Computed values

We ran PBEsol on titanium dioxide-II (010) (Pbcn) (d_slab = 5.6 Å) and found that its conduction band minimum below the vacuum level is 4.6 eV. Measurements on TiO2 (phase not stated) find an electron affinity of 4 eV.